Calculations on rhombohedral Sc2SiTe (R-3m, rhombohedral) with PET-OMat-S (machine-learned potential) yield a Hill-averaged shear modulus G_H of 38.10 GPa, a modulus of elasticity (Hill average) of 95.89 GPa, an elastic stiffness coefficient c11 of 112.0 GPa, an elastic stiffness coefficient c12 of 35.34 GPa, an elastic stiffness coefficient c13 of 48.76 GPa and an elastic stiffness coefficient c33 of 105.5 GPa.
Calculations on rhombohedral YScO3 (R3c, rhombohedral) with PBEsol yield a Hill-averaged shear modulus G_H of 74.46 GPa, a modulus of elasticity (Hill average) of 192.8 GPa, an elastic stiffness coefficient c11 of 300.9 GPa, an elastic stiffness coefficient c12 of 148.6 GPa and an elastic stiffness coefficient c13 of 95.85 GPa.